First-principles data

PBE0 gives PbF4 [No. 139] a computed energy band gap of 4.5 eV.

HSE06@PBE gives Cd2ZnS3 [No. 156] a computed energy band gap of 2.2 eV.

LDA gives Ga3PNSb [Imm2] a computed energy band gap of 0.0 eV.

PBE gives AuFeP [P-62m] a computed energy band gap of 0.0 eV.

PBE gives InGa2AlO6 [No. 146] (+1.5% uniaxial strain parallel to [0001]) a computed energy band gap of 2.7 eV.

r2SCAN predicts that Cu12AlZnBi2 [No. 187] (-0.8% uniaxial strain parallel to [11-20]) has a computed energy band gap of 0.0 eV.

PBE0 predicts that w-BN has a computed energy band gap of 7.3 eV. Measurements on BN (hexagonal, P63/mmc) find a band gap of 6.0 eV (direct).

HSE06@PBE gives CdSnO3 [No. 12] ((100) in-plane biaxial strain of +2.4%, no out-of-plane cell relaxation) a computed energy band gap of 2.2 eV. In the lab, unstrained CdSnO3 (perovskite) shows a band gap of 3.0 eV.

HSE06@PBE predicts that B4N3P [No. 8] (biaxial ε∥ = +1.5%, (001) plane) has a computed energy band gap of 2.5 eV.

GW (G0W0 from PBE) predicts that Sc3AlN4 [Cmmm] (+1.6% biaxial strain in the (001) plane) has a computed energy band gap of 1.1 eV.

LDA gives Ge2Sc2Te5 [No. 164] a computed energy band gap of 0.6 eV.

PBE gives In4GaAlP6 [Pm] (+1.5% uniaxial strain along [100]) a computed energy band gap of 0.7 eV.